[MACE-MPA-0 (machine-learned potential)] YWAs₃ (yttrium tungsten arsenide) [P2₁/m, no. 11], -0.5% equibiaxial strain in (001): total energy per atom referenced to zero strain = 0.124 meV per atom, average in-plane stress (tensile positive) = -0.134 GPa
[DFT (PBEsol)] As3 Ga1 In4 Sb2 [Cm, no. 8], +1% biaxial strain parallel to (100), zero out-of-plane strain: total energy per atom referenced to zero strain = 1.740 meV per atom, average in-plane stress (tensile positive) = 1.200 GPa
[PET-OMat-S (machine-learned potential)] LaYAl2O6 [Imm2], +0.8% uniaxial strain along [100]: total energy per atom referenced to zero strain = 0.629 meV per atom, uniaxial stress (tension positive) = 2.349 GPa
[DFT (PBEsol)] Sr3SiO [Pnma], +1.5% shear strain between [100] and [010]: total energy per atom referenced to zero strain = 0.657 meV per atom, shear stress = 0.560 GPa
[MACE-MPA-0 (machine-learned potential)] C1 Mo2 P2 Sr2 [C2/m, no. 12], +2% biaxial strain parallel to (100), zero out-of-plane strain: total energy per atom referenced to zero strain = 7.303 meV per atom, average in-plane stress (tensile positive) = 2.693 GPa
[PET-OMat-S (machine-learned potential)] L12 TiCo3 [Pm-3m], +3% biaxial strain in the (110) plane, other dimensions held: total energy per atom referenced to zero strain = 24.40 meV per atom, average in-plane stress (tensile positive) = 10.41 GPa
[LDA+SOC] pyrite-type PdSe₂, +2% strain along the [010] axis, no transverse cell relaxation: total energy per atom referenced to zero strain = 2.580 meV per atom, uniaxial stress (tension positive) = 2.323 GPa
[MACE-MPA-0 (machine-learned potential)] C8 Si6 Ta1 V1 [Pm, no. 6], +3% strain along the [100] axis, no transverse cell relaxation: total energy per atom referenced to zero strain = 11.02 meV per atom, uniaxial stress (tension positive) = 10.31 GPa
[SevenNet-l3i5 (machine-learned potential)] Cd4 Hg1 Se3 Te2 [Cm, no. 8], +3% equibiaxial strain in (100): total energy per atom referenced to zero strain = 11.16 meV per atom, average in-plane stress (tensile positive) = 1.799 GPa
[CHGNet 0.3.0 (machine-learned potential)] zinc-blende CoN, -1% equibiaxial strain in (110): total energy per atom referenced to zero strain = -0.194 meV per atom, average in-plane stress (tensile positive) = -0.038 GPa
[PET-OMAD-S (machine-learned potential)] MoRh8 [I4/mmm], -3% biaxial strain in the (001) plane: total energy per atom referenced to zero strain = 38.75 meV per atom, average in-plane stress (tensile positive) = -16.00 GPa
[DFT (PBEsol)] Ag3 K2 Li1 O8 V2 [P4̄, no. 81], -2% equibiaxial strain in (001): total energy per atom referenced to zero strain = 1.654 meV per atom, average in-plane stress (tensile positive) = -0.937 GPa